DFT results

PET-OMat-S (machine-learned potential) gives the neutral point defect Vac_Pd (next to 4 Mg and 8 Pd) in MgTaPd6 (No. 123) (32-atom cell, chemical potentials of the pure elements) an E_f of 1.8 eV.
DFT-PBEsol predicts that a neutral Al vacancy (12-fold site) in Ca2PdCuAl4 (Amm2) (32-atom cell, from the pure elements) has an E_f of 1.9 eV.
DFT-PBEsol gives the neutral point defect As_i in InGa5As5Sb (No. 6) (24-atom cell, chemical potentials of the pure elements) an E_f of 2.6 eV.
DFT-HSE06 gives the neutral point defect Si_Hf in HfSiC2 (No. 26) (32-atom cell, chemical potentials of the pure elements) an E_f of 1.3 eV.